{"compound": "ordered Sc0.5In0.5N", "space_group": "P-4m2, #115", "system": "ε_biax = +2% in the (001) plane", "method": "LDA", "strain-induced change in total energy [meV/atom]": 4.508, "average in-plane stress (tensile positive) [GPa]": 2.427}
{"compound": "zinc-blende AlAs", "space_group": "F-43m", "system": "+4.5% uniaxial strain along [001], other dimensions held", "method": "GFN1-xTB (tight binding)", "strain-induced change in total energy [meV/atom]": 11.82, "axial stress under uniaxial loading (tensile positive) [GPa]": 3.835}